Simulation summary

Crystal & Symmetry & Case & Method & Shortest H-Mo interatomic distance [Å] \\
\hline
Mo & Im$\bar{3}$m, #229 & Ta_Mo-H_i pair, separated by 2.85 Å, 2 host atoms adjacent to both, 4 Mo around H, 108-site supercell & DFT-r2SCAN & 1.84 \\